Simulation summary

HSE06 run on orthorhombic Sc₄ZrN₅(010) surface (space group Immm, #71), slab thickness = 4.5 Å finished: work function φ = 2.04 eV
HSE12s run on rhombohedral Y₃N₂ (space group R-3m, #166), neutral interstitial N (Nᵢ), 35 atoms per supercell finished: density of electronic states g(E) within roughly 0.4 eV on either side of the Fermi level = 0.433 states/eV per atom